Within TM, Pb₃U in #123 is found to have a density of states within about 0.4 eV of the Fermi level of 1.925 states/eV per atom and a largest spin moment on one atom of 2.460 μB. In experiments on Pb3U (AuCu3 type, Pm-3m), the ordered moment is 1.7 μB (for U, neutron diffraction or Mössbauer).
Within BEEF-vdW, Pb2Cd5SeTe6 in R3m is found to have a density of states within about 0.4 eV of the Fermi level of 0.337 states/eV per atom.
NiMgO₂ in #123 was studied in TM, where its density of states within about 0.4 eV of the Fermi level equals 0.099 states/eV per atom, its spin polarisation near the Fermi level equals 7.13 % and its largest spin moment on one atom equals 1.664 μB.
SnPt₂Ca₅ in #140 was studied in HSE06, where its density of states within about 0.4 eV of the Fermi level equals 0.426 states/eV per atom.
Pt₃PdZr₄Ge₄ in #6 was studied in r2SCAN-L (remark: doubtful: the average over energy may be far from the value at the Fermi level itself, and can even change the other way), where its density of states within about 0.4 eV of the Fermi level equals 0.287 states/eV per atom.
Within r²SCAN, Cd₂PtPd₂Se₈ in #12 is found to have a density of states within about 0.4 eV of the Fermi level of 0.265 states/eV per atom.
CdCu₂GeS₂Te₂ in #40 (+0.8% biaxial strain parallel to (100)) was studied in vdW-DF2, where its density of states within about 0.4 eV of the Fermi level equals 0.170 states/eV per atom.
Within PBEsol+SOC, Cu₆GeO₈ in #225 (pressurized to 6 GPa) is found to have a density of states within about 0.4 eV of the Fermi level of 0.420 states/eV per atom.
Within vdW-DF-cx, Sn₃AuPd₁₂ in #123 is found to have a density of states within about 0.4 eV of the Fermi level of 0.726 states/eV per atom.
Ni₃W in #59 was studied in HSE03, where its density of states within about 0.4 eV of the Fermi level equals 0.452 states/eV per atom, its shear modulus (Hill average) equals 106.8 GPa, its Young's modulus (Hill average) equals 283.0 GPa, its Poisson's ratio (Hill average) equals 0.325, its longitudinal speed of sound in a polycrystal equals 5.635 km/s and its transverse speed of sound in a polycrystal equals 2.869 km/s.
Within LDA, Mo₈W₂Nb in #12 is found to have a density of states within about 0.4 eV of the Fermi level of 0.564 states/eV per atom.
PuRu2Si2 in Fmmm (+2.4% biaxial strain in the (001) plane) was studied in PBEsol (remark: not the ground state), where its density of states within about 0.4 eV of the Fermi level equals 1.751 states/eV per atom, its largest spin moment on one atom equals 4.897 μB, its energy relative to the unstrained cell equals 15.96 meV/atom and its mean in-plane stress, positive in tension equals 6.619 GPa.
Within PBEsol, SnAg₂GeSi₂P₆ in #1 (50% unlike-species pairs, P1 ordering) is found to have a density of states within about 0.4 eV of the Fermi level of 0.132 states/eV per atom and an energy relative to the P1 order with 71% unlike pairs of -1.449 meV/atom.
Sn4Si3 in R3m was studied in LDA, where its density of states within about 0.4 eV of the Fermi level equals 0.112 states/eV per atom.
AuCuAgI₂Br₂ in #5 was studied in r²SCAN, where its density of states within about 0.4 eV of the Fermi level equals 0.820 states/eV per atom.
Pt₂Ni₆La₄SiGe₇ in #121 was studied in PBEsol, where its density of states within about 0.4 eV of the Fermi level equals 0.599 states/eV per atom, its shear modulus (Hill average) equals 50.41 GPa, its Young's modulus (Hill average) equals 134.1 GPa, its elastic constant C11 equals 160.1 GPa, its elastic constant C12 equals 114.0 GPa and its elastic constant C13 equals 111.1 GPa.
Ta₃Hf₂Mo₃C₈ in #10 was studied in r²SCAN, where its density of states within about 0.4 eV of the Fermi level equals 0.314 states/eV per atom, its shear modulus (Hill average) equals 217.2 GPa, its Young's modulus (Hill average) equals 530.6 GPa, its Poisson's ratio (Hill average) equals 0.222, its longitudinal speed of sound in a polycrystal equals 7.112 km/s and its transverse speed of sound in a polycrystal equals 4.253 km/s.
Ti4IrNiAl6 in Imm2 was studied in r²SCAN, where its density of states within about 0.4 eV of the Fermi level equals 0.644 states/eV per atom.
Within PBEsol, W₄HfSi₃C₈ in #156 (+3% biaxial strain in (0001), no Poisson relaxation) is found to have a density of states within about 0.4 eV of the Fermi level of 0.475 states/eV per atom, an energy relative to the unstrained cell of 31.27 meV/atom and a mean in-plane stress, positive in tension of 12.90 GPa.
Within PBEsol, GaIn₅As₂Sb₄ in #6 (+1% axial strain in the [010] direction) is found to have a density of states within about 0.4 eV of the Fermi level of 0.473 states/eV per atom, an energy relative to the unstrained cell of 0.540 meV/atom and a uniaxial stress, positive in tension of 0.667 GPa.
HfZr5N5 in C2/m was studied in LAK, where its density of states within about 0.4 eV of the Fermi level equals 0.359 states/eV per atom.
Within BEEF-vdW, Al₃Cu₇Ru₂ in #119 (+3% biaxial strain in (001), no Poisson relaxation) is found to have a density of states within about 0.4 eV of the Fermi level of 0.467 states/eV per atom, a spin polarisation near the Fermi level of -6.98 % and a largest spin moment on one atom of 0.401 μB.
Within PBEsol, MgTi2O4 in Cmcm is found to have a density of states within about 0.4 eV of the Fermi level of 0.412 states/eV per atom.
Within PBEsol, ZnAgLaSr in #6 (50% unlike-species pairs, Pm ordering) is found to have a density of states within about 0.4 eV of the Fermi level of 0.898 states/eV per atom and an energy relative to the Amm2 order of -10.12 meV/atom.